Computed values

r2SCAN+rVV10 gives Hf2ZrCo4Ge2Si2 (Immm) a ΔHf of -0.7 eV per atom.
DFT-HSE06 gives NiSbSe4 (C2/m) (remark: doubtful: it includes the strain energy of another functional's geometry) a ΔHf of -0.1 eV per atom.
SevenNet-l3i5 (machine-learned potential) gives Sc3Hf2TaCo6 (Cmmm) a ΔHf of -0.4 eV per atom.
DFT-HSE06 gives GaCd2LiSe3S (Cc) a ΔHf of -0.9 eV per atom.
mBEEF gives Ag3TeSe4 (Imma) (remark: doubtful: it includes the strain energy of another functional's geometry) a ΔHf of 0.0 eV per atom.
DFT-HSE06 predicts that Ni2IrPdGe2 (P-6m2) has a ΔHf of -0.3 eV per atom.
DFT-PBEsol gives GaCu2RhSc4 (R-3m) a ΔHf of -0.6 eV per atom.
HSE06+D3(BJ) predicts that TaNbTe4 (R3m) has a ΔHf of -0.5 eV per atom.